| compound | space group | theory | smallest direct quasiparticle gap from G0W0 on top of r2SCAN [eV] | smallest vertical gap minus band gap by single-shot GW on r2SCAN orbitals [eV] |
|---|---|---|---|---|
| KNaAg2(NO3)2F2 | Imm2 | G0W0@r²SCAN | 5.42 | 0.53 |
| RbTlI2Br2 | Ama2, #40 | G0W0@r²SCAN | 4.33 | 0.05 |